aqueous SiH2(OH)-Ge(SiH3)3, before any attack on the bond shown by the dash
functional: B3LYP-D4/C-PCM
Si–Ge distance to the leaving group: 2.392 Å

the gas-phase dissociative electron attachment e⁻ + BH2(NMe3) → BH2⁻ + NMe3
functional: PBE0-D3(BJ)//ωB97X-D3(BJ)
remark: not checked against measurements; a ground state's spin is unsure
0 K thermochemical threshold energy: 1.34 eV

gaseous SnCl2(NMe2)2, name: dichlorobis(dimethylamido)tin
functional: ωB97M-V//ωB97X-D3(BJ)
proportion of N 2p character in the vertically ionised molecular orbital: 71 %
proportion of H 1s character in the vertically ionised molecular orbital: 17 %
root-mean-square orbital radius r_rms of the electron removed by vertical ionization: 1.7 Å

amorphous Al2O3 with 7.2 OH groups/nm², N atom (bonded to 2 H and N, and to Al of the surface) of intact adsorbed N2H4, at a coverage of 0.90/nm²
functional: HSE06 ΔSCF on r2SCAN+rVV10 geometries
remark: one small patch, and a learned potential made the glass; the surface is metastable, as it has a lower form
nitrogen 1s ionisation energy referred to the adsorbate-free surface's vacuum level after calibration against a single measured line: 407.13 eV

CdMe2 adsorbed on α-cristobalite SiO2(101) with 4.9 single silanols per nm², coverage 0.61 per nm², intact
functional: rev-vdW-DF2//r2SCAN+rVV10
remark: the same calculation in r2SCAN+rVV10 missed its lab check
Ead (negative values indicate attraction to the surface): -0.39 eV

pristine RuAl(110), surface Ru atom (bonded to 6 Al and 4 Ru, and to C and O of the adsorbate; level with the adsorbate-free surface's top heavy atom) beside intact adsorbed acetone, at a coverage of 1.00/nm²
functional: r2SCAN ΔSCF on r2SCAN+rVV10 geometries
remark: its lab check passed, but had no case like this
Ru 3d5/2 binding energy shift relative to the substrate peak: 0.50 eV
initial-state component of the Ru 3d5/2 binding energy shift with respect to the substrate line: 0.47 eV
ΔBE_final(Ru 3d5/2) vs. substrate peak: 0.03 eV

amorphous oxide with a metal composition of In:Ga:Zn = 1:1:4, O atom (bonded to 1 In, 1 Ga and 2 Zn; 3.00 Å from the defect) at an O vacancy holding two H (charge +2; as one H on metal and a hydroxyl; the missing O was bonded to 1 Ga and 2 Zn; nearest metals Ga at 1.8 Å, Zn at 1.9 Å, Zn at 2.9 Å, Ga at 3.3 Å and Zn at 3.4 Å)
functional: r²SCAN
remark: such values missed their lab check; a learned potential made the glass
C_Q(¹⁷O): 3.95 MHz
electric field gradient asymmetry parameter: 0.32

isolated slab with 2 metal-atom layers built from bulk P42/nmc Hf0.5Zr0.5O2 in the (110) orientation, Miller indices referred to a 3.6 × 3.6 × 5.2 Å cell, alternating Hf and Zr planes, 2 O each replaced by 2 F per surface per 26 Å² cell
functional: r2SCAN on r2SCAN+rVV10 geometries
remark: not checked against measurements
parent bulk phase energy with the monoclinic (P21/c) bulk set to zero: 114.1 meV per cation

wurtzite GaN with 16.7% In on the cation sublattice, (0001) film, -3% epitaxial strain, one Ga40In8N48 SQS supercell
functional: r²SCAN
remark: not checked against measurements
c-axis longitudinal speed of sound under open-circuit conditions: 8.01 km s⁻¹

Si, substitutional Ga dopant neighboring a substitutional C dopant, charge-state-specific ground-state geometry
functional: HSE06
relaxation volume in charge state -1 with the Fermi level at the valence band maximum: -21.6 Å3
charge-state -1 relaxation volume, Fermi level pinned to the conduction band edge: -18.8 Å3
linear strain dependence of the formation energy under in-plane biaxial tension on (001), defect charge -1, Fermi level pinned at the valence band edge: 166 meV/%
minimum ∂E_form/∂ε over orientations, uniaxial tension along [110] with lateral relaxation, charge state -1, Fermi level at Ev: 73 meV/%
formation energy change per unit tensile strain under [110] uniaxial stress, highest value over orientations, q = -1, EF at the valence band maximum: 82 meV/%

amorphous HfO2 with 6.7 OH per nm², reaction Hf(NMe2)4 → HfC8H24N4(H)* (in which the surface's O-H bond parts, with what it took from the surface in brackets; Hf(NMe2)4 = tetrakis(dimethylamido)hafnium) at a full inhibitor layer of aniline (bound by aniline + OH* → C6H6N* + H2O; 4.2 per nm²), less one molecule per cell,, 1.19 nm² cell, gas at 10 Pa
functional: transition-state theory on HSE06-D3(BJ)//r2SCAN+rVV10
remark: not checked against measurements; from a constrained structure, not a true saddle; one patch of a glass that a learned potential made; the product can fall back, so it assumes a further step that takes 1 s; with estimated vibrations
log10(net TOF / s⁻¹) at 150 °C, without competing reactions: -8.2
log10(net TOF / s⁻¹) at 250 °C, without competing reactions: -10.7
log10(net TOF / s⁻¹) at 350 °C, without competing reactions: -12.3

TiI4* + AlI3* ⟶ AlI4* + TiI3* step at the Al-terminated γ-TiAl (110) slab
functional: harmonic transition-state theory on r2SCAN+rVV10//rev-vdW-DF2
remark: the same calculation in rev-vdW-DF2 missed its lab check on barriers; the energy of spin polarization is rev-vdW-DF2's; close to its periodic image, so may depend on the cell's size; only an estimate, as no saddle converged; the slab's lower magnetic state isn't used; a reactant or product has no intact minimum
base-10 logarithm of the per-site reverse rate constant in s⁻¹ at 300 °C and unit coverages: 4.9